DFT results

We ran our DFT code (PBEsol) on SiC: 4H-SiC with 1 O added, and 2 C and 1 Si removed, in charge state +2, structure e5e927 and found that its total energy change from the initial state is -2.62 eV.
We ran r2SCAN on Y4Ti3WSi4 in P-42m (no spin) and found that its density is 5.44 g cm⁻³, its atomization energy per atom is 5.44 eV per atom and its total DOS at the Fermi energy is 0.761 per eV per atom.
We ran r2SCAN+rVV10 on the (001) face of tetragonal GeNbS in P4/nmm and found that its surface energy per unit area is 0.57 J/m^2.
We ran r2SCAN+rVV10 on monoclinic TeOBr2 in P21/m and found that its mean atomic volume is 25.6 Å3/atom.
When GaN, doped with 10^17.8 cm⁻³ Mg and 10^20.5 cm⁻³ In, grown at 1380 °C with anion share 1 and 10^0 bar of hydrogen, annealed at 1100 °C is calculated with our DFT code (r2SCAN) (remark: hydrogen from H2 or its compound with the anion, whichever gives it the lower chemical potential), the position of the Fermi level at 300 K is 0.180 eV and the acceptor ionization energy is 0.218 eV.
When the HKMG stack (TiN gate, 1.8 nm HfO2 HK, 0.4 nm SiO2 IL, contact plane containing 4 Pt, O plane containing 3 N) is calculated with PBE, the W_sep is 3.42 J/m^2.
When tetragonal NaB5C in P4mm is calculated with r2SCAN, the mean atomic volume is 9.6 Å3/atom.
We ran VASP (PBE-TS) on SiHCl3 and found that its E_latt is 42.5 kJ mol⁻¹, its V_mol is 79.3 cm³/mol and its density is 1.71 g cm⁻³.
We ran r2SCAN on tetragonal LaTaC2 in P4/nmm and found that its enthalpy of formation is -0.46 eV per atom.
We ran r2SCAN on hexagonal MoB2P4 in P63mc and found that its mean atomic volume is 13.6 Å3/atom.
We ran HSE06 on hexagonal NaNbO2 in P63/mmc and found that its calculated energy band gap is 2.30 eV.
When rhombohedral Zn2ThGe4O12 in R-3 is calculated with r2SCAN, the mean atomic volume is 10.9 Å3/atom.
We ran vdW-DF3-opt2 on RhSeI in P63mc and found that its mean atomic volume is 24.2 Å3/atom.
When BiCdO2Cl in P21/m is calculated with r2SCAN+rVV10, the enthalpy of formation is -1.44 eV per atom.
We ran RPBE on the (310) face of monoclinic NiPtGa in C2/m and found that its RPBE-calculated hydrogen adsorption energy ΔE_H* is -0.50 eV, its E_ads of CH3 (RPBE) is 0.83 eV and its RPBE ΔΔE_ads (H − CH3) is -1.33 eV.
We ran r2SCAN on trigonal EuSi2S2 in P-3m1 and found that its net magnetic moment μ is 1.39 Bohr magnetons per atom.